amorphous InGaZnO4 quenched at 3 K/ps, O atom (bonded to 1 In, 1 Ga and 1 Zn; 2.56 Å from the defect) at an O vacancy holding one H (charge +1; as H on metal; the missing O was bonded to 1 Ga and 2 Zn; nearest metals Ga at 1.5 Å, Zn at 2.0 Å, Zn at 2.6 Å, Ga at 2.9 Å and Ga at 2.9 Å)
functional: r²SCAN
remark: such values missed their lab check; a learned potential made the glass; includes a lasting rearrangement of the glass
C_Q (e²qQ/h) of ¹⁷O: 5.65 MHz
quadrupole asymmetry parameter η: 0.57